First-principles data

Compound & Symmetry & Theory & Compression modulus [GPa] \\
\hline
OPtTi₃ & #140 & DFT (PBEsol) & 205 \\
Bi₃Hf₂Sb₃ & #8 & DFT (PBEsol) & 75 \\
Cd₃Hg₂S₆Zn & #1 & DFT (PBEsol) & 63 \\
As₃B₄P & #215 & r2SCAN meta-GGA & 149 \\
Cu₄NiPt₄ & #139 & DFT (PBEsol) & 225 \\
NbMo3Cu2Al6 & P3m1 & PET-OMat-S (machine-learned potential) & 151 \\
Cl₂Cs₂F₄Pt & #139 & DFT (PBEsol) & 14 \\
InN₄Sc₂Y & #74 & DFT (PBEsol) & 191 \\
Hf₃MnSn₂Zr₃ & #189 & MACE-MPA-0 (machine-learned potential) & 99 \\
CrNb₅PdRu & #25 & PET-OMat-S (machine-learned potential) & 195 \\
Ag₇Au₂ & #12 & r2SCAN meta-GGA & 113 \\
Ge₃Hf₄Mo & #140 & DFT (PBEsol) & 161 \\
Co₄FeNi₈ & #12 & DFT (PBEsol) & 232 \\
Hg2Ge2P3As & C2 & DFT (PBEsol) & 71 \\
Cu₂Rh₂Zn₃ & #166 & PET-OMat-S (machine-learned potential) & 144 \\
K4NaLiB2P4 & Cm & MACE-MPA-0 (machine-learned potential) & 23 \\
Ta7Nb & I4/mmm & PET-MAD-S 1.6 (machine-learned potential) & 131 \\
Ga₂Hg₃V₂Zn & #69 & DFT (PBEsol) & 122 \\
CaIr₂Ti₂ & #139 & DFT (PBEsol) & 138 \\
La3In5 & Cmcm & DFT (PBEsol) & 56 \\
AgCu₃Ni & #160 & DFT (PBEsol) & 164 \\
CdCsLiO₂ & #12 & HSE06 hybrid DFT & 46 \\
MgRu₅Y₆ & #71 & MACE-MPA-0 (machine-learned potential) & 94 \\
Hf3Zr3GaBi2 & P-62m & PET-MAD-S 1.6 (machine-learned potential) & 101 \\